{"formula": "trigonal Ag1 In1 S2", "sg": "P3m1", "case": "in the AgInSe2 lattice", "expt.": "unstrained Ag1 In1 S2 (chalcopyrite, I-42d): band gap = 1.9 eV (direct, at unspecified low temperature, electroreflectance)", "xc": "hybrid DFT (HSE06)", "computed band gap [eV]": 0.00}
{"formula": "monoclinic Li2 Mg1 Te4 Th1", "sg": "P2/m", "xc": "PET-OMat-S (machine-learned potential)", "volume [Å³/atom]": 28.8}
{"formula": "monoclinic ordered SrZr0.5Ti0.5O3", "sg": "Pm", "xc": "DFT (LDA)", "remark": "doubtful: it includes the strain energy of another functional's geometry", "formation energy [eV/atom]": -3.49}
{"formula": "BaZrWO6", "sg": "P312", "xc": "DFT-PBEsol", "hole mass (harmonic mean over directions) [m_e]": 1.111, "shear modulus (Hill average) [GPa]": 35.38, "Young's modulus (Hill average) [GPa]": 93.95, "elastic constant C11 [GPa]": 203.2, "elastic constant C12 [GPa]": 114.4}
{"formula": "C15 TaV2", "sg": "Fd-3m", "case": "biaxially strained by -0.8% in the (111) plane", "xc": "r2SCAN+D3(BJ)-ATM", "density of states within about 0.2 eV of the Fermi level [states/eV per atom]": 1.474, "energy relative to the unstrained cell [meV/atom]": 0.630, "mean in-plane stress, positive in tension [GPa]": -1.423}
{"formula": "orthorhombic Ca3 Fe2 O5", "sg": "Immm", "xc": "WC", "density of states within about 0.2 eV of the Fermi level [states/eV per atom]": 0.465, "spin polarisation near the Fermi level [%]": -53.03, "largest spin moment on one atom [μB]": 2.728}
{"formula": "tetragonal ordered Pd4Te0.5S0.5", "sg": "P-4", "case": "biaxially strained by -0.8% in the (001) plane", "xc": "hybrid DFT (HSE06)", "volume [Å³/atom]": 15.8}
{"formula": "tetragonal Ca1 Ge1 Ni4 P2", "sg": "P4/mmm", "xc": "AM05", "volume [Å³/atom]": 13.5}
{"formula": "rhombohedral ordered SrSe0.5Te0.5", "sg": "R3m", "xc": "SG4", "formation energy [eV/atom]": -1.76}
{"formula": "Ni2PdSe4", "sg": "Cmmm", "xc": "DFT-PBEsol", "bulk modulus [GPa]": 80}
{"formula": "orthorhombic Cs2 Pd1 Te2", "sg": "Immm", "xc": "DFT-PBEsol", "remark": "doubtful", "static dielectric constant": 10.8}
{"formula": "NaRb2TlF6", "sg": "R-3", "case": "-2.25% biaxial strain in the (0001) plane", "xc": "DFT (r2SCAN)", "strain normal to the (0001) plane [%]": 2.395}
{"formula": "tetragonal Cu1 Pd2 Ti1", "sg": "I4/mmm", "xc": "r2SCAN+SOC", "volume [Å³/atom]": 14.1}
{"formula": "rhombohedral Se6 Te1 Zn7", "sg": "R3m", "xc": "hybrid DFT (HSE06)", "computed band gap [eV]": 1.37}
{"formula": "monoclinic Ca4 Se5 Sr2 Te1", "sg": "C2", "xc": "DFT (r2SCAN)", "density [g/cm³]": 4.127, "mean distance to the nearest neighbour [Å]": 3.009, "lattice constant a [Å]": 7.511, "lattice constant b [Å]": 13.00, "lattice constant c [Å]": 7.506, "β of the conventional cell [°]": 109.6}
{"formula": "rhombohedral Na2 O6 Sn1 Te1", "sg": "R3", "case": "-2% uniaxial strain parallel to [0001]", "xc": "hybrid DFT (HSE06)", "computed smallest direct gap [eV]": 4.544}